crystal, symmetry, theory, calculated minimum vertical gap between the valence and conduction bands [eV]
cubic perovskite CsCaF3, Pm-3m, HSE06, 9.24